Computed values

r2SCAN+rVV10 run on rearranged form of bare C54-TiSi2(001), after adsorbing 5.1 H per nm², surface area of 1.57 nm² per cell (remark: from a provisional projection) finished: avg. ICOHP of intact Ti–Si/Ti–Ti back bonds, before modification, surface Ti binding 1 added H = -1.84 eV, average ICOHP per intact back bond to Si or Ti on the modified surface, for surface Ti coordinated by 1 added H = -1.70 eV